Calculations on an Al (110) (Fm3̄m)/ZnV₂O₆ (001) (C2/m) stack with r2SCAN+rVV10 (remark: this method failed a lab check: work of separation) yield a work of separation of 1.41 J/m².